Computed values

According to HSE12, the (110) surface of YNb2Ru3 (P4/mmm) (6.7 Å film) has a N(E) within ~0.2 eV of EF of 0.514 states/eV per atom.